Calculated properties

compound; symmetry; system; functional; remark; defect formation enthalpy ΔHf [eV]
CuGa5Te8; P-42m; neutral Cu on the Ga site (site 1 of 2), 28-atom simulation cell, with respect to the elemental phases; N12; doubtful: it includes the strain energy of another functional's geometry; 0.91
MgZn4S3Te2; Cm; neutral Cu interstitial, 30-atom simulation cell, with respect to the elemental phases; r2SCAN+D3(BJ)-ATM; -; 2.04